DFT results

Task: estimate the PBE result for tetragonal FHSn2 in P-4m2 (external pressure of 6 GPa).
Answer: density of states within about 0.2 eV of the Fermi level 0.326 states/eV per atom

Task: estimate the r2SCAN result for tetragonal CaGe2Pd2 in I4/mmm.
Answer: density of states within about 0.2 eV of the Fermi level 0.516 states/eV per atom

Task: estimate the MS2 result for Rb2Zn3GeAs4 in C222 (+2% biaxial strain in the (001) plane) (remark: doubtful).
Answer: density of states within about 0.2 eV of the Fermi level 0.095 states/eV per atom

Q: What does rSCAN give for B2 CuTi (atoms initially in the CsCl-type arrangement)?
A: The density of states within about 0.2 eV of the Fermi level is 1.910 states/eV per atom and the mean Fermi velocity is 1.940 10⁵ m/s.

Task: estimate the PBE result for tetragonal CoFe3MnNi3 in P-4m2 (remark: not the ground state).
Answer: density of states within about 0.2 eV of the Fermi level 1.070 states/eV per atom, spin polarisation near the Fermi level -36.97 % and largest spin moment on one atom 2.834 μB

Q: What does LAK give for tetragonal RuTa (external pressure of 3 GPa)?
A: The density of states within about 0.2 eV of the Fermi level is 0.881 states/eV per atom and the mean Fermi velocity is 5.094 10⁵ m/s.

Task: estimate the PBEsol result for hexagonal C8Rb in P6/mmm.
Answer: density of states within about 0.2 eV of the Fermi level 0.239 states/eV per atom

Task: estimate the r2SCAN+rVV10 result for monoclinic Ge2IrNi in P21/m.
Answer: density of states within about 0.2 eV of the Fermi level 0.243 states/eV per atom

Q: What does MS2 give for tetragonal AgCu in P4/mmm (uniaxial strain ε = +1.5% along [001])?
A: The density of states within about 0.2 eV of the Fermi level is 0.278 states/eV per atom and the mean Fermi velocity is 10.15 10⁵ m/s.

Q: What does LDA give for orthorhombic NiPtSi2 in Pmn21 (-1.6% (001) biaxial strain)?
A: The density of states within about 0.2 eV of the Fermi level is 0.295 states/eV per atom, the energy relative to the unstrained cell is 6.789 meV/atom and the mean in-plane stress, positive in tension is -4.967 GPa.

Q: What does PBE give for cubic AgP3 in Pm-3m (remark: doubtful)?
A: The density of states within about 0.2 eV of the Fermi level is 0.504 states/eV per atom and the mean Fermi velocity is 7.405 10⁵ m/s.

Task: estimate the optB86b-vdW result for hexagonal CoMnSn in P63/mmc.
Answer: density of states within about 0.2 eV of the Fermi level 0.756 states/eV per atom, spin polarisation near the Fermi level -17.64 % and largest spin moment on one atom 2.889 μB

Q: What does r2SCAN+rVV10 give for orthorhombic AuITe2 in Pmma (+1.5% [010]/[100] shear strain) (remark: doubtful)?
A: The density of states within about 0.2 eV of the Fermi level is 0.101 states/eV per atom.

Task: estimate the r2SCAN result for hexagonal CLi6Se in P-6m2.
Answer: density of states within about 0.2 eV of the Fermi level 0.081 states/eV per atom

Task: estimate the PBEsol result for tetragonal Al3NiRhRu in P4mm.
Answer: density of states within about 0.2 eV of the Fermi level 0.281 states/eV per atom, Drude plasma energy (mean over directions) 4.381 eV, Drude plasma energy (in the basal plane) 4.618 eV, resistivity times mean free path, ρλ (mean over directions) 16.30 10⁻¹⁶ Ω m², resistivity times mean free path, ρλ (in the basal plane) 13.81 10⁻¹⁶ Ω m² and resistivity times mean free path, ρλ (along c) 25.50 10⁻¹⁶ Ω m²

Q: What does PBEsol give for face-centered cubic Au?
A: The density of states within about 0.2 eV of the Fermi level is 0.283 states/eV per atom, the mean Fermi velocity is 13.38 10⁵ m/s, the shear modulus (Hill average) is 24.59 GPa, the Young's modulus (Hill average) is 70.50 GPa, the elastic constant C11 is 195.1 GPa and the elastic constant C12 is 168.0 GPa.
Experiment gives it a shear modulus of 28 GPa (fcc, 293 K), a Young's modulus of 78 GPa (fcc), a C11 of 186 GPa (fcc) and a C12 of 163.8 GPa (fcc, single crystal, 298 K).

Q: What does PBE give for rhombohedral C2NbTa in R-3m (uniaxial strain ε = +3% along [11-20])?
A: The density of states within about 0.2 eV of the Fermi level is 0.348 states/eV per atom, the mean Fermi velocity is 7.269 10⁵ m/s, the energy relative to the unstrained cell is 15.33 meV/atom and the uniaxial stress, positive in tension is 14.21 GPa.

Task: estimate the PBE result for tetragonal Al2CoNi in P4/mmm (fixed RhCoAl2 cell).
Answer: density of states within about 0.2 eV of the Fermi level 0.463 states/eV per atom, mean Fermi velocity 4.958 10⁵ m/s, spin polarisation near the Fermi level 17.74 % and largest spin moment on one atom 0.575 μB

Q: What does PBEsol give for rhombohedral NSeZr2 in R-3m?
A: The density of states within about 0.2 eV of the Fermi level is 0.433 states/eV per atom and the mean Fermi velocity is 4.822 10⁵ m/s.

Q: What does LAK give for rhombohedral Al4CoRhTa2 in R-3m (external pressure of 12 GPa)?
A: The density of states within about 0.2 eV of the Fermi level is 0.337 states/eV per atom, the spin polarisation near the Fermi level is 24.11 % and the largest spin moment on one atom is 1.423 μB.

Q: What does PBE give for monoclinic CoGeNiSi in P21 (uniaxial strain ε = +3.6% along [010])?
A: The density of states within about 0.2 eV of the Fermi level is 0.498 states/eV per atom, the energy relative to the unstrained cell is 6.594 meV/atom and the uniaxial stress, positive in tension is 4.521 GPa.

Task: estimate the r2SCAN+rVV10 result for tetragonal CdCuO2 in P4/mmm (remark: doubtful).
Answer: density of states within about 0.2 eV of the Fermi level 0.185 states/eV per atom

Task: estimate the LDA result for Hf2MoN3 in Immm (at 12 GPa).
Answer: density of states within about 0.2 eV of the Fermi level 0.357 states/eV per atom

Q: What does PBE give for cubic C4HfTa3 in Pm-3m?
A: The density of states within about 0.2 eV of the Fermi level is 0.286 states/eV per atom, the shear modulus (Hill average) is 223.1 GPa, the Young's modulus (Hill average) is 537.4 GPa, the elastic constant C11 is 688.0 GPa, the elastic constant C12 is 110.6 GPa and the elastic constant C44 is 187.5 GPa.